When the reaction C4H12NSi* + H2 → C4H13NSi + H* at a full inhibitor layer of bis(dimethylamino)dimethylsilane (bound by SiMe2(NMe2)2 + H* → SiC4H12N* + C2H7N; 0.7 per nm²) on methylated amorphous SiO2 with 2.8 Si-CH3/nm² and 1.4 OH/nm² (model of SiOCH) (1.45 nm² cell) is calculated with r2SCAN+rVV10 (remark: one patch of a glass that a learned potential made; the slab may have a lower form), the Si-H distance at the transition state (a bond that the reaction forms) is 1.78 Å, the H-O distance at the transition state (a bond that the reaction forms) is 1.36 Å, the H-H distance at the transition state (a bond that the reaction breaks) is 0.90 Å, the Si-O distance at the transition state (a bond that the reaction breaks) is 2.16 Å, the lower bound on the transition state's imaginary frequency is 846 cm-1 and the zero-point correction to the transition-state energy (relative to the separated reactants) is 0.13 eV.